First-principles data

Crystal & Space group & System & Theory & Result & measured \\
\hline
Sm2Mg5Ni2Cd & C2/m & - & DFT-r2SCAN & mass density 5.09 g/cc; ΔE vs. competing phases 26 meV per atom; density of states at the Fermi level 0.52 per eV per atom & - \\
rhombohedral As$_{2}$SSe$_{2}$ & R-3m & - & r2SCAN+rVV10 & mass density 5.10 g/cc; ΔE vs. competing phases 44 meV per atom; cohesive energy per atom 3.03 eV/atom & - \\
Li2Gd3Mg13Ru2 & P4/mmm & - & DFT-r2SCAN & mass density 3.75 g/cc; ΔE vs. competing phases 30 meV per atom; cohesive energy per atom 2.58 eV/atom; density of states at the Fermi level 0.45 per eV per atom & - \\
orthorhombic CrLu$_{2}$MnO$_{7}$ & Imma & - & r2SCAN+U & mass density 7.96 g/cc; ΔE vs. competing phases 14 meV per atom & - \\
AlMoCl$_{6}$ & R-3 & - & r2SCAN+U+rVV10 & mass density 3.02 g/cc; ΔE vs. competing phases 6 meV per atom & - \\
rhombohedral ClOY & - & - & r2SCAN+D4 & mass density 4.00 g/cc; ΔE vs. competing phases -106 meV per atom & - \\
hexagonal B$_{4}$Co$_{6}$HfY & P6/mmm & NSP calculation & DFT-r2SCAN & mass density 8.88 g/cc; cohesive energy per atom 5.73 eV/atom; density of states at the Fermi level 0.408 per eV per atom & - \\
Pb2TiTcO6 & Pnc2 & - & DFT-r2SCAN & mass density 8.68 g/cc; ΔE vs. competing phases 5 meV per atom; cohesive energy per atom 5.38 eV/atom & - \\
orthorhombic NiPbY & Pnma & - & DFT-r2SCAN & mass density 9.31 g/cc; ΔE vs. competing phases -4 meV per atom; cohesive energy per atom 4.37 eV/atom; density of states at the Fermi level 0.49 per eV per atom & - \\
tetragonal F$_{2}$MnO$_{2}$Ti & I4$_{1}$md & - & r2SCAN+U & mass density 4.13 g/cc; ΔE vs. competing phases 28 meV per atom & - \\
hexagonal B$_{2}$Re & P6/mmm & - & DFT-r2SCAN & mass density 13.32 g/cc; cohesive energy per atom 6.41 eV/atom; density of states at the Fermi level 0.31 per eV per atom & B2Re (P63/mmc): density = 12.7 g/cm³ \\
cubic Gd$_{2}$PbSe$_{4}$ & Fd-3m & - & DFT-r2SCAN & mass density 6.13 g/cc; cohesive energy per atom 4.68 eV/atom & - \\
hexagonal C$_{6}$MoW$_{5}$ & P-62m & - & DFT-r2SCAN & mass density 14.46 g/cc; ΔE vs. competing phases 1 meV per atom; cohesive energy per atom 7.77 eV/atom; density of states at the Fermi level 0.15 per eV per atom & - \\
tetragonal La$_{2}$Mg$_{3}$Os & P4/mmm & - & DFT-r2SCAN & mass density 5.76 g/cc; ΔE vs. competing phases 94 meV per atom; cohesive energy per atom 3.58 eV/atom; density of states at the Fermi level 0.52 per eV per atom & - \\
orthorhombic CdNaSb & Pnma & - & DFT-r2SCAN & mass density 5.29 g/cc; cohesive energy per atom 2.01 eV/atom & - \\
rhombohedral Mn$_{3}$O$_{12}$Pb$_{5}$ & R3 & - & r2SCAN+U & mass density 8.61 g/cc; ΔE vs. competing phases 83 meV per atom & - \\